The Mo_Ga defect in alpha-gallium nitride (in its lowest form at each charge) was studied in HSE06 (remark: not checked against measurements), where its minimum eigenvalue of the elastic dipole tensor P(q = +2), electron chemical potential at the VBM (positive for a defect that expands the host) equals 1.8 eV, its intermediate principal value of the elastic dipole tensor (positive = expansive) for charge state +2, Fermi level at the VBM equals 8.6 eV and its largest eigenvalue of the defect force-dipole tensor at charge +2, with the Fermi level at the valence band edge (positive when the defect expands the lattice) equals 10.0 eV.
The Sb_Si defect in zinc-blende SiGe (an ordered alloy, charge +1, atom: Ge with 3 Si at 2.39 Å and 1 Sb at 2.61 Å, 2.6 Å from the defect) was studied in PBEsol ΔSCF on r2SCAN geometries (remark: such values missed their lab check; one k-point can split like atoms by about 0.3 eV), where its Ge 2p BE shift vs. pristine crystal equals 0.47 eV.
Within r2SCAN, Ca/Nb co-substituted Hf₀.₅Zr₀.₅O₂ (monoclinic, P21/c) with cation fractions of 6.25% and 12.5%, respectively (stress-free, one quasi-random Hf13Zr13Nb4Ca2O64 cell) (remark: not checked against measurements) is found to have a shortest axis of the pseudocubic unit cell of 5.131 Å, an intermediate-length cell edge in the pseudocubic setting of 5.205 Å and a longest pseudocubic axis of 5.304 Å.
Within r2SCAN-D4//ωB97X-D3(BJ), O⁻ production by DEA to gas-phase VO(NH₂)₃ with V(NH₂)₃ as the neutral fragment (remark: not checked against measurements) is found to have an E_th (thermochemical, 0 K) of 5.32 eV.
Within PBEsol, wurtzite Al₀.₇₅Sc₀.₂₅N with Hf on 4.17% of the cation sites and C on 4.17% of the anion sites (stress-free, one quasi-random Al34Sc12Hf2C2N46 cell) (remark: the same calculation in r2SCAN+rVV10 missed its lab check) is found to have an in-plane optical dielectric constant (perpendicular to c) of 5.44 and a high-frequency dielectric constant parallel to the c axis of 5.88.
Within PBEsol + a Boltzmann size-effect model, In3 Pd2 [P3̄m1, No. 164] (averaged over orientations, single crystal with fully diffuse surfaces) (remark: not checked against measurements; its bulk resistivity comes from a calculation that missed its lab check) is found to have an electrical resistivity as a 5 nm thin film at 295 K of 23.3 μΩ-cm, an electrical resistivity as a 10 nm thin film at 295 K of 16.7 μΩ-cm, an electrical resistivity as a 20 nm thin film at 295 K of 13.0 μΩ-cm and an electrical resistivity as a 50 nm thin film at 295 K of 10.7 μΩ-cm.
the ionizing electron–Co(CO)(NO)(OH₂) collision producing Co(NO)(OH₂) + CO⁺ + 2e in the gas phase was studied in CCSD(T)//ωB97X-D3(BJ) (remark: not checked against measurements; some of this molecule's thresholds have a large triples correction), where its E_th (thermochemical, 0 K) equals 15.59 eV.
the gas-phase reaction In(NEtMe)3 + H2O → In(NEtMe)2(OH) + HNEtMe was studied in transition-state theory on CCSD(T)//PBE0-D3(BJ) (remark: not checked against measurements; the saddle lies below the separated products; the reactants first form a complex; the barrier from the reactants' complex may be much higher), where its log10 of the reaction frequency per molecule (s⁻¹) in 100 Pa of co-reactant at 200 °C equals 6.9, its log10 of the reaction frequency per molecule (s⁻¹) in 100 Pa of co-reactant at 300 °C equals 6.0 and its log10 of the reaction frequency per molecule (s⁻¹) in 100 Pa of co-reactant at 400 °C equals 5.4.
The Hᵢ defect in corundum (alumina) (charge 0, spin 1/2, about S6 symmetry, nucleus: Al with 6 O at 1.85 to 1.98 Å, 2.77 Å from the atom with the most spin, mean of 6 alike) was studied in DD-PBE0 on HSE06 geometries (remark: this charge is never the stable one), where its ²⁷Al C_Q equals 1.78 MHz and its site spin magnetisation (Voronoi-cell integration) equals -0.001 electrons.
GaN in the NaCl (B1) structure containing 16.7% indium on the metal sites (stress-free, one quasi-random Ga40In8N48 cell) was studied in PBEsol (remark: the same calculation in r2SCAN+rVV10 missed its lab check), where its ΔE vs. wurtzite (B4) equals 798.8 meV per formula unit.
AlMe2Cl adsorbed on diamond(111), with one H on each top C atom (coverage 1.14 per nm², intact) was studied in rev-vdW-DF2//r2SCAN+rVV10 (remark: not checked against measurements), where its adsorption energy relative to ½ [AlMe2Cl]2 equals 0.24 eV.
The etch step (*O)3Si(OH) + H2O(g) → (*O)2Si(OH)2 + *OH (H2O breaking the Si-O back bond, with a neighbouring group of the surface as the proton's relay) on a-SiO₂ slab carrying 1.4 free OH per nm² of surface (at the Si that starts bonded to O at 1.62, O at 1.64, O at 1.64 and O at 1.66 Å, whose 1.64 Å bond breaks, 1.45 nm² cell) was studied in transition-state theory on HSE06-D3(BJ)//r2SCAN+rVV10 (remark: r2SCAN+rVV10 missed its lab check on barriers; a higher saddle may lie on the way; one patch of a glass that a learned potential made; one site of one small amorphous model; other bonds change too; the surface is metastable, as it has a lower form), where its log10 of the rate of passage through the TS in s⁻¹ per free site from the gas-phase reactant at 1 Torr and 250 °C equals -10.1, its log10 of the rate of passage through the TS in s⁻¹ per free site from the gas-phase reactant at 1 Torr and 600 °C equals -5.7, its common logarithm of the rate coefficient in s⁻¹ for crossing the barrier from the adsorbed state at 25 °C equals -22.6, its common logarithm of the rate coefficient in s⁻¹ for crossing the barrier from the adsorbed state at 250 °C equals -7.8 and its common logarithm of the rate coefficient in s⁻¹ for crossing the barrier from the adsorbed state at 600 °C equals 0.0.
Within transition-state theory on HSE06-D3(BJ)//r2SCAN+rVV10, the etch step Cl2(g) → Cl (on the site's neighbour Si) + Cl (on the site's own Si), with the surface's Si-Si parted (the first reaction of Cl2 near the Si-O back bond of (*O)(*Si)(*SiCl)SiCl; O inserted in one of its back bonds) on dimerized Si(100)-(2×1) with one terminal Si-Cl bond per dimer atom (1.18 nm² cell) (remark: r2SCAN+rVV10 missed its lab check on barriers; another bond may react more easily) is found to have a log10 of the rate of passage through the TS in s⁻¹ per free site from the gas-phase reactant at 1 Torr and 25 °C of -7.6, a log10 of the rate of passage through the TS in s⁻¹ per free site from the gas-phase reactant at 1 Torr and 250 °C of -3.3, a log10 of the rate of passage through the TS in s⁻¹ per free site from the gas-phase reactant at 1 Torr and 600 °C of -0.8, a common logarithm of the rate coefficient in s⁻¹ for crossing the barrier from the adsorbed state at 25 °C of -1.0 and a common logarithm of the rate coefficient in s⁻¹ for crossing the barrier from the adsorbed state at 250 °C of 4.5.
Within r2SCAN+rVV10, a Mo atom (in F5Mo; bonded to 5 F, and to N of the surface) of reacted MoF6 (split into F5H2MoN (with NH2 from the slab, with no bond to the surface) and F (on Si)) on β-Si3N4(0001) with 6.0 NH2 and 6.0 NH per nm² (coverage 0.67 per nm²) (remark: other products may be lower) is found to have a shortest Mo–F bond length of 1.86 Å, a d_max(Mo–F) of 1.87 Å, a molybdenum–nitrogen bond distance to the surface of 1.87 Å and a vertical distance above the highest heavy atom of the adsorbate-free surface of 2.6 Å.
Within PBEsol, Cr on Zr's site in rock-salt ZrN [Fm-3m] (remark: not checked against measurements) is found to have an elastic dipole P, with P_ij = P δ_ij (positive for expansion of the host) of -9.2 eV.
Within B2GP-PLYP-D3(BJ)//ωB97X-D3(BJ), the gas-phase dissociative electron attachment e⁻ + Ir(OAc) → Ir⁻ + OAc (remark: not checked against measurements; a ground state's spin is unsure) is found to have an E_th (thermochemical, 0 K) of 1.56 eV.